Computed values

Formula & Space group & Theory & net magnetic moment μ [Bohr magnetons per atom] \\
\hline
LuSbO4 & P2/c & r2SCANh & 0.00 \\
Li2TiF6 & Fddd & r²SCAN & 0.00 \\